atomic bromine on the bare W(110) surface, areal density of adsorbates: 0.88 nm⁻² | RPBE | shortest bond from adsorbate Br to surface W: 2.67 Å